Computed values

Formula, Symmetry, System, Theory, Remark, Result
CsKPdH4, I-4m2, "neutral H vacancy, 56-atom cell", DFT-PBEsol, -, total magnetic moment per cell 1 μ_B; max. atomic spin moment ms 0.158 μ_B
Cd2SnBr6, C2/m, "In substituting for Cd, 1 in 8", r2SCAN+rVV10, -, total magnetic moment per cell 1 μ_B; max. atomic spin moment ms 0.389 μ_B
La2YScO6, R3, "substitutional Ba impurity at the La site (site 2 of 2), substituted fraction x = 1/6", DFT-r2SCAN, -, total magnetic moment per cell 1 μ_B; max. atomic spin moment ms 0.168 μ_B
In2AlP3, P3m1, "Mg substituting for In (site 3 of 4), 1 in 16", DFT (LDA), doubtful, total magnetic moment per cell 0.002 μ_B; max. atomic spin moment ms 0.000 μ_B
Zr6Si2O15F, P1, mid pair, DFT-r2SCAN, -, total magnetic moment per cell 0.000 μ_B; max. atomic spin moment ms 0.426 μ_B; defect–defect interaction energy (negative if attractive) -0.126 eV
In2AlN3, Cm, "neutral In vacancy (site 3 of 4), 36-atom cell", DFT-PBEsol, -, total magnetic moment per cell 2.998 μ_B; max. atomic spin moment ms 0.434 μ_B
RbSnCl3, R-3, "neutral Rb vacancy, 30-atom cell", r2SCAN+D3(BJ)-ATM, -, total magnetic moment per cell 1 μ_B; max. atomic spin moment ms 0.133 μ_B
CdZn3STe3, Pmm2, "substitutional Bi impurity at the Te site (next to 2 Cd and 2 Zn), substituted fraction x = 1/12", r2SCAN+D3(BJ)-ATM, -, total magnetic moment per cell 1 μ_B; max. atomic spin moment ms 0.248 μ_B
LiCd2InTe4, I-42m, "Si substituting for In, 1 in 4", PBEsol+D3, doubtful, total magnetic moment per cell 0.478 μ_B; max. atomic spin moment ms 0.106 μ_B
MgCd5Te6, P2, "substitutional Bi impurity at the Cd site (site 3 of 3), substituted fraction x = 1/10", mBEEF, doubtful, total magnetic moment per cell 0.248 μ_B; max. atomic spin moment ms 0.064 μ_B
kyanite (Al2SiO5), -, "substitutional Cd impurity at the Al site (site 2 of 4), substituted fraction x = 1/8", DFT-r2SCAN, -, total magnetic moment per cell 1 μ_B; max. atomic spin moment ms 0.377 μ_B
MgCd2ZnO4, P1, "neutral Mg vacancy, 32-atom cell", DFT-PBEsol, doubtful: it relaxed to a cell whose proportions differ from the given one's by over 8%, total magnetic moment per cell 1.984 μ_B; max. atomic spin moment ms 0.275 μ_B
Mg2Zn4S5Se, Cm, "neutral Mg vacancy (site 1 of 2), 36-atom cell", DFT-PBEsol, "doubtful: the moment doesn't fit the electron count, so bands are partly filled on this k-mesh", total magnetic moment per cell 0.999 μ_B; max. atomic spin moment ms 0.155 μ_B
LaCo2, Fd-3m, "substitutional Rh impurity at the Co site, 6.25% Rh doping", DFT-PBEsol, -, total magnetic moment per cell 5.075 μ_B; max. atomic spin moment ms 0.479 μ_B
Ru2As3P, Pm, "substitutional Re impurity at the Ru site (next to 5 As and 1 P), substituted fraction x = 1/8", DFT (LDA), "doubtful: the moment doesn't fit the electron count, so bands are partly filled on this k-mesh", total magnetic moment per cell 0.602 μ_B; max. atomic spin moment ms 0.302 μ_B
Zr2TiS4Se2, Cm, "neutral vacancy on the S sublattice (site 4 of 4), simulation box of 36 atoms", optB86b-vdW, -, total magnetic moment per cell 1.916 μ_B; max. atomic spin moment ms 0.397 μ_B
L10 NiCu, -, "substitutional Co impurity at the Ni site, substituted fraction x = 1/16", DFT-r2SCAN, doubtful: two programs disagree under PBEsol, total magnetic moment per cell 7.649 μ_B
YAlGeO5, Pbam, "substitutional F impurity at the O site (next to 2 Ge), substituted fraction x = 1/20", DFT (LDA), "doubtful: the moment doesn't fit the electron count, so bands are partly filled on this k-mesh", total magnetic moment per cell 0.520 μ_B; max. atomic spin moment ms 0.064 μ_B
c-Zr3N4, I-43d, "Gd substituting for Zr, 1 in 12", DFT-PBEsol, doubtful, total magnetic moment per cell 6.889 μ_B; max. atomic spin moment ms 6.801 μ_B
Rb3KCu2P2, Pm, "neutral P vacancy (8-fold site), 32-atom cell", N12, doubtful, total magnetic moment per cell 0.217 μ_B; max. atomic spin moment ms 0.008 μ_B
8H-ZnS, -, "substitutional I impurity at the S site (site 4 of 4), 12.5% I doping", r2SCANh, doubtful, total magnetic moment per cell 0.250 μ_B; max. atomic spin moment ms 0.055 μ_B
Na2SnF6, P-31m, "substitutional Hg impurity at the Na site, substituted fraction x = 1/6", r2SCAN+rVV10, -, total magnetic moment per cell 1 μ_B; max. atomic spin moment ms 0.346 μ_B
CsInBr3, P-1, "substitutional Se impurity at the Br site (site 1 of 3), substituted fraction x = 1/18", vdW-DF-cx, -, total magnetic moment per cell 1 μ_B; max. atomic spin moment ms 0.433 μ_B
HfSnO4, Pmn21, "substitutional N impurity at the O site (next to 2 Hf and 1 Sn), 6.25% N doping", DFT-PBEsol, -, total magnetic moment per cell 0.998 μ_B; max. atomic spin moment ms 0.532 μ_B